Calculated properties

YbFe4Ge2 (1 0 0) in P42/mnm, 3.5 Å film by HSE03 -> net magnetization 1.53 Bohr magnetons per atom
TiTaO4 in P21/c by HSE12s -> net magnetization 0.17 Bohr magnetons per atom
Fe3Ni in R-3m, (0001) surface, 4.8 Å film by LDA -> net magnetization 2.22 Bohr magnetons per atom
Ru4FeGa5 in P4/mmm, (110) surface, 6.3 Å film by HSEsol -> net magnetization 0.41 Bohr magnetons per atom
Hf2CrIn (1 1 0) in P4/mmm, 6.9 Å film by TASK (remark: doubtful) -> net magnetization 0.52 Bohr magnetons per atom
Ir2Ni (0 0 1) in Pnma, 3.9 Å film by HISS -> net magnetization 0.67 Bohr magnetons per atom
MnGa3 in Fmmm by BLYP -> net magnetization 0.70 Bohr magnetons per atom
CeIr2Sn2 in P4/nmm by HSE06 -> net magnetization 0.21 Bohr magnetons per atom
LiNd2O3H (0 1 0) in Immm, 3.6 Å film by PBEsol+SOC -> net magnetization 0.84 Bohr magnetons per atom
TiNb5W2Co4 in I4/mmm by r2SCAN+rVV10 -> net magnetization 0.47 Bohr magnetons per atom
BaFe2H6 (10-11) in P6/mmm, 9.2 Å film by PBEsol -> net magnetization 0.54 Bohr magnetons per atom
FeCo4Ni8 in C2/m, (100) surface, 11.6 Å film by HISS (remark: doubtful: the cells may be in different spin or electronic states, so their differences needn't come from the stated change) -> net magnetization 1.38 Bohr magnetons per atom
LiRaFeF6 (11-20) in P312, 8.0 Å film by r2SCAN+rVV10 -> net magnetization 0.56 Bohr magnetons per atom
PuCoC2 (0 1 0) in Amm2, 9.0 Å film by PBEsol (remark: doubtful) -> net magnetization 1.22 Bohr magnetons per atom
Fe5Al2 (0001) in R-3m, 11.6 Å film by HSEsol -> net magnetization 1.95 Bohr magnetons per atom
Fe4Pt in I4/m by r2SCAN+rVV10 -> net magnetization 2.39 Bohr magnetons per atom
CuMnBiSe3 (0 1 0) in P21/m, 3.9 Å film by r2SCAN+rVV10 (remark: not the ground state) -> net magnetization 0.83 Bohr magnetons per atom
MnFe3PtPd, (110)-oriented film, about 8 Å thick (on the ordered crystal's own axes) by HSE12 -> net magnetization 2.41 Bohr magnetons per atom
Li3SbNi2O6 in C2/m by HSE06 -> net magnetization 0.33 Bohr magnetons per atom
CoPt4Zn in P4/mmm by TASK -> net magnetization 0.49 Bohr magnetons per atom
Ru4Ir4Co, (100)-oriented film, about 8 Å thick (on the ordered crystal's own axes), with Cu for the outermost Ir by LDA -> net magnetization 0.09 Bohr magnetons per atom
CuVO3 (0 1 0) in Cm, 7.8 Å film by r2SCAN -> net magnetization 0.10 Bohr magnetons per atom
VZnGa2, (100) film, about 9 Å thick, with Nb for the outermost V by HSE06 -> net magnetization 0.25 Bohr magnetons per atom
AgP2VS6 in P2/c, nanosheet, 1 layer by optB88-vdW (remark: not the ground state) -> net magnetization 0.20 Bohr magnetons per atom